## triclinic LiSc(IO3)4 in #2
r2SCAN+rVV10 results
calculated minimum direct band gap with spin-orbit coupling: 3.80 eV

## RbGa3Cl8 in C2/m
r2SCAN+rVV10 results
effective hole mass parallel to b: 2.9 mₑ
hole effective mass mh* at 5° from the (100) normal: 11 mₑ
effective mass of holes at 5° to the c-axis: 49 mₑ

## tetragonal Ta5VMo4 in #123
r2SCAN results
5d-projected electron count per Ta site in the occupied bands: 3.9
barycentre of the filled part of the Ta 5d band referenced to the Fermi energy: -2.06 eV
3d-projected electron count per V site in the occupied bands: 3.8
barycentre of the filled part of the V 3d band referenced to the Fermi energy: -1.56 eV
4d-projected electron count per Mo site in the occupied bands: 5.3
barycentre of the filled part of the Mo 4d band referenced to the Fermi energy: -2.01 eV

## tetragonal Ti2CrPtN in #123
r2SCAN results
volume-normalized absorption cross section of a small nanosphere in water (400–700 nm): 12 μm²/μm³
volume-normalized absorption cross section of a small nanosphere in water (700–1350 nm): 5.1 μm²/μm³

## monoclinic Na2PbPuSe4 in #10
r2SCAN+rVV10 results
average volume of sodium atoms by Bader partitioning: 9.9 Å^3
average volume of lead atoms by Bader partitioning: 24.9 Å^3
average volume of plutonium atoms by Bader partitioning: 20.4 Å^3
average volume of selenium atoms by Bader partitioning: 37.0 Å^3

## tetragonal VCr2Rh9 in #123
r2SCAN results
average volume of vanadium atoms by Bader partitioning: 9.0 Å^3
average volume of chromium atoms by Bader partitioning: 9.7 Å^3
average volume of rhodium atoms by Bader partitioning: 14.9 Å^3

## Sr2Pb3 in P4/mbm
r2SCAN results
remark: metallic, and in good metals electrons carry most of the heat
κe (Wiedemann–Franz, 300 K): 12 W/(m·K)
B/G: 2.24
longitudinal elastic wave velocity (vl): 2.69 km/s
transverse acoustic velocity: 1.43 km/s
Debye-averaged speed of sound: 1.59 km/s
Debye temperature: 145 K
minimum lattice thermal conductivity: 0.29 W/(m·K)

## triclinic CuFeIBr3 in #1
r2SCAN+U+rVV10 shifted to the HSE06 gap results
calculated energy difference ΔE (absorption onset minus band gap): 0.02 eV
direct absorption onset at α = 10 μm⁻¹: 2.09 eV
direct absorption coefficient at 589 nm: 12 per μm
ideal solar cell efficiency η (thickness L = 0.5 μm, direct absorption): 22.3 %